cubic Co (#225), Cu impurity on the (111) surface, surface: vicinal (332) (unreconstructed), step: B (close-packed, triangular microfacet), terrace width: 11.3 Å, line density: 1 Cu/7.3 Å of step, site: substitutional Cu_Co (top layer, mid-terrace) | r2SCAN+rVV10 on rescaled PBEsol geometries | magnetic moment of Cu: 0.0 μB